Within SevenNet-l3i5 (machine-learned potential), the thortveitite-type scandium digermanate (110) surface (10.3 Å film) is found to have a surface formation energy of 0.78 J/m^2. The (100) surface of In2PAs (space group Pmn21) (4.2 Å film) was studied in r2SCAN+SOC (remark: doubtful: it includes the strain energy of another functional's geometry), where its surface formation energy equals 0.53 J/m^2.